First-principles data

compound & system & theory & remark & result \\
\hline
amorphous Ga-Zn mixed oxide with a molar Ga-to-Zn ratio of 5:1 & O atom (bonded to 3 Ga; 2.97 Å from the defect) at interstitial H (charge -1; as H on metal; nearest metals Ga at 1.5 Å, Zn at 2.2 Å, Ga at 2.7 Å, Ga at 3.0 Å and Ga at 3.3 Å) & HSE06 on r²SCAN geometries & such values missed their lab check; a learned potential made the glass; usually not the lowest form at this charge; includes a lasting rearrangement of the glass & oxygen-17 quadrupolar coupling C_Q 4.20 MHz \\
amorphous In-Ga-Zn-O (In:Ga:Zn = 4:1:1) & O atom (bonded to 2 In, 1 Ga and 1 Zn at 1.84 to 2.19 Å), undefected host, quenched structure no. 5 & r²SCAN with semicore states & such values missed their lab check; a learned potential made the glass; the sign means little, as η is near 1 & oxygen-17 quadrupolar coupling C_Q -2.47 MHz \\
amorphous In-Ga-Zn-O (In:Ga:Zn = 1:3:2) & O atom (bonded to 2 Ga and 2 Zn at 1.84 to 2.16 Å), undefected host, quenched structure no. 6 & LAK on r²SCAN geometries & such values missed their lab check; a learned potential made the glass & oxygen-17 quadrupolar coupling C_Q -2.63 MHz \\
amorphous In-Ga mixed oxide with a molar In-to-Ga ratio of 2:1 & O atom (bonded to 3 In and 1 Ga at 2.01 to 2.26 Å), undefected host, quenched structure no. 8 & r²SCAN with semicore states & such values missed their lab check; a learned potential made the glass & oxygen-17 quadrupolar coupling C_Q -2.43 MHz \\
amorphous Ga-Zn mixed oxide with a molar Ga-to-Zn ratio of 1:1 & O atom (bonded to 2 Ga and 1 Zn; 2.90 Å from the defect) at an O vacancy holding one H (charge +1; as H on metal; the missing O was bonded to 2 Ga and 1 Zn; nearest metals Ga at 1.8 Å, Ga at 2.7 Å, Zn at 3.0 Å, Zn at 3.5 Å and Ga at 3.6 Å) & r²SCAN & such values missed their lab check; a learned potential made the glass & oxygen-17 quadrupolar coupling C_Q 5.55 MHz; ηQ 0.57 \\
amorphous InGaZnO4 & O atom (bonded to 1 Ga and 2 Zn; 2.97 Å from the defect) at an O vacancy (charge +2; the missing O was bonded to 4 Zn; nearest metals Zn at 2.3 Å, Zn at 2.4 Å, Zn at 2.4 Å, Zn at 3.3 Å and Zn at 3.4 Å) & LAK on r²SCAN geometries & such values missed their lab check; a learned potential made the glass & oxygen-17 quadrupolar coupling C_Q 4.35 MHz \\
amorphous In-Zn mixed oxide with a molar In-to-Zn ratio of 1:3 & O atom (bonded to 1 In and 3 Zn; 2.89 Å from the defect) at an O vacancy holding two H (charge 0; as two H on metals; the missing O was bonded to 4 Zn; nearest metals Zn at 1.7 Å, Zn at 2.0 Å, Zn at 2.5 Å, Zn at 3.1 Å and Zn at 3.4 Å) & LAK on r²SCAN geometries & such values missed their lab check; a learned potential made the glass; includes a lasting rearrangement of the glass & oxygen-17 quadrupolar coupling C_Q 2.82 MHz \\
amorphous In-Ga-Zn-O (In:Ga:Zn = 3:2:1) & O atom (bonded to 3 In at 2.07 to 2.18 Å), undefected host, quenched structure no. 6 & r²SCAN with semicore states & such values missed their lab check; a learned potential made the glass & oxygen-17 quadrupolar coupling C_Q 5.19 MHz \\
amorphous In-Ga-Zn oxide (In:Ga:Zn = 3:1:1) & O atom (bonded to 1 In, 1 Ga and 2 Zn; 2.54 Å from the defect) at interstitial H (charge +1; as a hydroxyl; nearest metals Ga at 2.4 Å, In at 2.6 Å, In at 2.7 Å, Zn at 2.8 Å and In at 3.0 Å) & LAK on r²SCAN geometries & such values missed their lab check; a learned potential made the glass & oxygen-17 quadrupolar coupling C_Q -1.80 MHz \\
amorphous In-Ga mixed oxide with a molar In-to-Ga ratio of 3:1 & O atom (bonded to 3 In; 2.56 Å from the defect) at interstitial H (charge -1; as H on metal; nearest metals In at 1.8 Å, In at 1.9 Å, Ga at 2.8 Å, In at 3.1 Å and In at 3.4 Å) & LAK on r²SCAN geometries & such values missed their lab check; a learned potential made the glass; usually not the lowest form at this charge & oxygen-17 quadrupolar coupling C_Q 2.84 MHz \\
Ga2O3 (amorphous) & O atom (bonded to 3 Ga; 2.39 Å from the defect) at interstitial H (charge +1; as a hydroxyl; nearest metals Ga at 2.3 Å, Ga at 2.6 Å, Ga at 2.7 Å, Ga at 2.7 Å and Ga at 2.9 Å) & HSE06 on r²SCAN geometries & such values missed their lab check; a learned potential made the glass & oxygen-17 quadrupolar coupling C_Q 4.74 MHz \\
amorphous In-Zn mixed oxide with a molar In-to-Zn ratio of 2:1 & O atom (bonded to 3 In and 1 Zn at 2.16 to 2.32 Å), undefected host, quenched structure no. 6 & r²SCAN with semicore states & such values missed their lab check; a learned potential made the glass & oxygen-17 quadrupolar coupling C_Q -2.86 MHz \\
amorphous In-Zn mixed oxide with a molar In-to-Zn ratio of 5:1 & O atom (bonded to 3 In; to 4 In without the defect; 2.89 Å from the defect) at an O vacancy holding two H (charge 0; as two H on metals; the missing O was bonded to 2 In and 1 Zn; nearest metals Zn at 1.9 Å, In at 2.2 Å, In at 2.4 Å, Zn at 3.2 Å and In at 3.4 Å) & r²SCAN & such values missed their lab check; a learned potential made the glass; the structure isn't a minimum in HSE06 & oxygen-17 quadrupolar coupling C_Q 4.22 MHz; ηQ 0.50 \\
amorphous Ga-Zn mixed oxide with a molar Ga-to-Zn ratio of 1:5 & O atom (bonded to 1 Ga and 3 Zn; 3.49 Å from the defect) at an O vacancy holding one H (charge -1; as H on metal; the missing O was bonded to 1 Ga and 3 Zn; nearest metals Zn at 1.6 Å, Zn at 2.2 Å, Zn at 2.2 Å, Ga at 2.3 Å and Zn at 3.3 Å) & LAK on r²SCAN geometries & such values missed their lab check; a learned potential made the glass; it may ionize in a larger cell; metals trap two of the electrons, and in HSE06 such forms are almost never as stable as charge +1; the sign means little, as η is near 1 & oxygen-17 quadrupolar coupling C_Q -2.07 MHz \\
amorphous In-Ga-Zn-O (In:Ga:Zn = 2:3:1) & O atom (bonded to 1 In, 2 Ga and 1 Zn; 2.76 Å from the defect) at an O vacancy holding two H (charge +2; as one H on metal and a hydroxyl; the missing O was bonded to 2 In and 1 Ga; nearest metals Ga at 1.8 Å, In at 2.1 Å, In at 2.5 Å, Ga at 2.9 Å and Zn at 3.1 Å) & HSE06 on r²SCAN geometries & such values missed their lab check; a learned potential made the glass & oxygen-17 quadrupolar coupling C_Q 3.31 MHz \\
amorphous In-Ga-Zn-O (In:Ga:Zn = 1:2:1) & O atom (bonded to 1 In and 2 Ga; 3.02 Å from the defect) at an O vacancy holding one H (charge -1; as H on metal; the missing O was bonded to 2 Ga and 1 Zn; nearest metals Ga at 1.4 Å, Ga at 2.1 Å, Zn at 2.6 Å, Ga at 2.9 Å and Ga at 3.1 Å) & r²SCAN & such values missed their lab check; a learned potential made the glass; it may ionize in a larger cell; metals trap two of the electrons, and in HSE06 such forms are almost never as stable as charge +1 & oxygen-17 quadrupolar coupling C_Q 3.84 MHz; ηQ 0.74 \\
amorphous In-Ga-Zn-O (In:Ga:Zn = 5:1:6) & O atom (of a hydroxyl; neighbours In at 2.14 Å (which has 6 O), In at 2.40 Å (5 O); H at 0.988 Å; 0.99 Å from the defect) at an O vacancy holding two H (charge +2; as one H on metal and a hydroxyl; the missing O was bonded to 2 In and 1 Ga; nearest metals Ga at 1.8 Å, In at 2.3 Å, In at 2.4 Å, Zn at 3.4 Å and Zn at 3.7 Å) & LAK on r²SCAN geometries & such values missed their lab check; a learned potential made the glass; the sign means little, as η is near 1 & oxygen-17 quadrupolar coupling C_Q 4.99 MHz; ηQ 0.96 \\
amorphous In-Ga mixed oxide with a molar In-to-Ga ratio of 1:1 & O atom (bonded to 2 In and 2 Ga; 2.33 Å from the defect) at interstitial H (charge +1; as a hydroxyl; nearest metals Ga at 2.5 Å, In at 2.7 Å, In at 2.7 Å, Ga at 2.8 Å and In at 3.1 Å) & r²SCAN & such values missed their lab check; a learned potential made the glass & oxygen-17 quadrupolar coupling C_Q 2.60 MHz; ηQ 0.62 \\
amorphous In-Zn mixed oxide with a molar In-to-Zn ratio of 1:5 & O atom (bonded to 1 In and 3 Zn; 3.42 Å from the defect) at an O vacancy (charge +2; the missing O was bonded to 1 In and 3 Zn; nearest metals Zn at 2.0 Å, Zn at 2.2 Å, Zn at 2.5 Å, In at 2.6 Å and In at 3.3 Å) & r²SCAN & such values missed their lab check; a learned potential made the glass & oxygen-17 quadrupolar coupling C_Q 2.82 MHz; ηQ 0.22 \\
amorphous In-Ga-Zn oxide (In:Ga:Zn = 1:1:2) & O atom (bonded to 3 In; to 4 In without the defect; 2.98 Å from the defect) at an O vacancy holding one H (charge -1; as H on metal; the missing O was bonded to 2 In and 2 Zn; nearest metals Zn at 1.7 Å, Zn at 2.0 Å, In at 2.1 Å, In at 2.1 Å and In at 3.1 Å) & HSE06 on r²SCAN geometries & such values missed their lab check; a learned potential made the glass; it may ionize in a larger cell; metals trap two of the electrons, and in HSE06 such forms are almost never as stable as charge +1 & oxygen-17 quadrupolar coupling C_Q 5.71 MHz \\
amorphous In-Ga-Zn-O (In:Ga:Zn = 10:1:1) & O atom (bonded to 3 In and 1 Ga; 3.14 Å from the defect) at interstitial H (charge -1; as H on metal; nearest metals In at 1.8 Å, Ga at 2.3 Å, In at 2.9 Å, In at 2.9 Å and In at 3.7 Å) & LAK on r²SCAN geometries & such values missed their lab check; a learned potential made the glass; usually not the lowest form at this charge & oxygen-17 quadrupolar coupling C_Q 2.63 MHz \\
amorphous In-Ga-Zn-O (In:Ga:Zn = 3:1:2) & O atom (bonded to 2 In and 2 Zn; 3.87 Å from the defect) at interstitial H (charge +1; as a hydroxyl; nearest metals In at 2.4 Å, In at 2.4 Å, Ga at 2.4 Å, Zn at 2.6 Å and Zn at 3.2 Å) & HSE06 on r²SCAN geometries & such values missed their lab check; a learned potential made the glass; the sign means little, as η is near 1 & oxygen-17 quadrupolar coupling C_Q 2.10 MHz \\
amorphous In-Ga-Zn-O (In:Ga:Zn = 1:4:1) & O atom (bonded to 1 In, 2 Ga and 1 Zn; 3.74 Å from the defect) at an O vacancy holding one H (charge -1; as H on metal; the missing O was bonded to 1 In, 1 Ga and 1 Zn; nearest metals Zn at 2.2 Å, Ga at 2.2 Å, In at 2.5 Å, Ga at 2.8 Å and Zn at 3.1 Å) & HSE06 on r²SCAN geometries & such values missed their lab check; a learned potential made the glass; it may ionize in a larger cell; metals trap two of the electrons, and in HSE06 such forms are almost never as stable as charge +1 & oxygen-17 quadrupolar coupling C_Q 3.22 MHz \\
amorphous In-Ga-Zn-O (In:Ga:Zn = 1:3:6) & O atom (bonded to 2 Ga and 1 Zn at 1.83 to 1.99 Å), undefected host, quenched structure no. 7 & r²SCAN with semicore states & such values missed their lab check; a learned potential made the glass & oxygen-17 quadrupolar coupling C_Q 5.38 MHz \\